Simulation summary

Formula & Case & Theory & Remark & Result \\
\hline
gaseous ZrF3(OH) & name: trifluoro(hydroxo)zirconium & PBE0-D3(BJ)//ωB97X-D3(BJ) & not checked against measurements & vertical ionization potential 12.68 eV; adiabatic ionization energy (AIE) 11.69 eV; adiabatic electron affinity EA_ad 0.22 eV; first VDE of the corresponding monoanion 1.49 eV \\
gaseous BFBr2 & name: dibromofluoroborane & ωB97M-V//ωB97X-D3(BJ) & - & vertical ionization potential 11.00 eV; adiabatic ionization energy (AIE) 10.69 eV \\
gaseous PbCl4 & name: lead tetrachloride & B2GP-PLYP-D3(BJ)//ωB97X-D3(BJ) & not checked against measurements & vertical ionization potential 12.00 eV; adiabatic ionization energy (AIE) 11.02 eV; VEA 2.87 eV; adiabatic electron affinity EA_ad 3.86 eV; first VDE of the corresponding monoanion 4.43 eV \\
gaseous Rh(allyl)(CO)3 & name: (allyl)tricarbonylrhodium & B2GP-PLYP-D3(BJ)//ωB97X-D3(BJ) & not checked against measurements & vertical ionization potential 8.31 eV; adiabatic ionization energy (AIE) 7.77 eV; adiabatic electron affinity (anion optimises to a rearranged structure) 0.71 eV; vertical detachment energy of the rearranged anion 1.64 eV \\
gaseous BMe(OMe)2 & name: dimethoxy(methyl)borane & B2GP-PLYP-D3(BJ)//ωB97X-D3(BJ) & not checked against measurements & vertical ionization potential 10.60 eV; adiabatic ionization energy (AIE) 10.01 eV \\
gaseous C2H & name: ethynyl radical & PBE0-D3(BJ)//ωB97X-D3(BJ) & not checked against measurements & vertical ionization potential 11.54 eV; VEA 2.84 eV; first VDE of the corresponding monoanion 2.99 eV \\
gaseous BH3(NMe3) & name: trihydrido(trimethylamine)boron & ωB97M-V//ωB97X-D3(BJ) & not checked against measurements & vertical ionization potential 10.28 eV; adiabatic ionization energy (AIE) 8.75 eV \\
gaseous OsCp & name: (cyclopentadienyl)osmium & ωB97M-V//ωB97X-D3(BJ) & a structure keeps a stray imaginary mode & vertical ionization potential 5.96 eV \\
gaseous SiH3(NHtBu) & name: (tert-butylamino)silane & CCSD(T)//ωB97X-D3(BJ) & not checked against measurements & vertical ionization potential 8.89 eV; adiabatic ionization energy (AIE) 8.41 eV \\
gaseous SnMe3(CH2tBu) & name: trimethyl(neopentyl)tin & B2GP-PLYP-D3(BJ)//ωB97X-D3(BJ) & not checked against measurements & vertical ionization potential 8.98 eV; adiabatic ionization energy (AIE) 8.07 eV \\
gaseous AlOBr & name: bromooxoaluminium & CCSD(T)//ωB97X-D3(BJ) & not checked against measurements & vertical ionization potential 10.16 eV; adiabatic ionization energy (AIE) 9.88 eV; VEA 0.96 eV; adiabatic electron affinity EA_ad 1.72 eV; first VDE of the corresponding monoanion 2.48 eV \\
gaseous VO(OiPr) & name: isopropoxooxovanadium & PBE0-D3(BJ)//ωB97X-D3(BJ) & not checked against measurements & vertical ionization potential 8.24 eV; adiabatic ionization energy (AIE) 7.52 eV; VEA 1.23 eV; adiabatic electron affinity EA_ad 1.38 eV; first VDE of the corresponding monoanion 1.49 eV \\